Calculated properties

According to r2SCAN meta-GGA, GaLaSn in Cc, monoclinic has an absorptive part of the interband relative permittivity at 0.5 eV of 51, an absorptive part of the interband relative permittivity at 0.75 eV of 47, an absorptive part of the interband relative permittivity at 1 eV of 35, an absorptive part of the interband relative permittivity at 1.25 eV of 29, an absorptive part of the interband relative permittivity at 1.5 eV of 21 and an absorptive part of the interband relative permittivity at 2 eV of 21.

At the r2SCAN meta-GGA level, MnPS in P21/c, monoclinic shows a DOS at the Fermi level of 0.13 per eV per atom.

At the r²SCAN+U level, Cr2O5V in I41/amd, tetragonal shows a zz component of the Cr electric-field-gradient tensor in its principal axis system of 2.97 ×10²¹ V/m², a (V_xx − V_yy)/V_zz at the Cr site of 0.89, a magnitude of C_Q(Cr) of 10.8 MHz, a highest NQR transition frequency for Cr of 6.06 MHz, a zz component of the V electric-field-gradient tensor in its principal axis system of 10.5 ×10²¹ V/m² and a (V_xx − V_yy)/V_zz at the V site of 0.00.

According to r2SCAN meta-GGA, Cu3Ge4IrY2 in P-4m2, tetragonal has a volume of 17.0 Å³/atom.

According to r²SCAN+rVV10, K3Pr2HoTe6 in C2/m has a volume of 36.5 Å³/atom.

According to r²SCAN+rVV10, AlBaPd in P4/nmm, tetragonal has an absorptive part of the interband relative permittivity at 3 eV of 5.1 and an absorptive part of the interband relative permittivity at 5 eV of 3.8.

According to HSE06 hybrid DFT, Br6CrSc in P-31c, trigonal has a max. abs. magnetic moment per Cr atom (within atomic spheres) of 2.92 μ_B.

According to r2SCAN meta-GGA, Ca6HfO8 in Fm-3m, cubic has a minimum hafnium–oxygen bond distance d_min of 2.10 Å and a minimum calcium–oxygen bond distance d_min of 2.38 Å.

At the r2SCAN meta-GGA level, AgFe2GaTe4 in I-42m, tetragonal shows an average iron spin moment with its induced spin polarisation included of 3.67 μ_B.

At the r²SCAN+rVV10 level, P2SeZr in Pm, monoclinic shows a P–P nearest-neighbor distance of 2.23 Å, a minimum zirconium–phosphorus bond distance d_min of 2.66 Å and a minimum zirconium–selenium bond distance d_min of 2.74 Å.

At the r2SCAN meta-GGA level, half-Heusler GeNiTi shows a stiffness matrix element C11 of 268 GPa, a stiffness matrix element C12 of 106 GPa and a stiffness matrix element C44 of 104 GPa.

At the r2SCAN meta-GGA level, Ga3La2Rh4Y in P-4m2, tetragonal shows a reflectance dip wavelength of 670 nm and a reflectance R(λ_dip) of 48 %.

At the r²SCAN+U+rVV10 level, iron(II) bromide in Ibam, orthorhombic shows a formation energy relative to the convex hull of 99 meV/atom and a mass density of 4.09 g/cm³. Experiment gives FeBr2 (C6, P-3m1) a density of 4.636 g/cm³.

At the r²SCAN+rVV10 level, Ag2AlTe3 in Cc shows a DOS at the Fermi level of 0.54 per eV per atom.

At the r2SCAN meta-GGA level, Y2Fe17N3 in P63/mmc shows an average QTAIM atomic volume of Y of 14.2 Å3, an average QTAIM atomic volume of Fe of 12.6 Å3 and an average QTAIM atomic volume of N of 10.3 Å3.

According to r2SCAN meta-GGA, MnNi5 in Amm2, orthorhombic has an intraband plasma frequency of 5.65 eV, an rms electron group velocity at E_F of 3.90 ×10⁵ m/s, a resistivity–mean free path product (ρλ) of 8.19 ×10⁻¹⁶ Ω m², a lowest Drude plasma frequency of 5.17 eV, a maximum Drude plasma frequency of 6.37 eV and a resistivity × MFP along the best axis of 5.80 ×10⁻¹⁶ Ω m².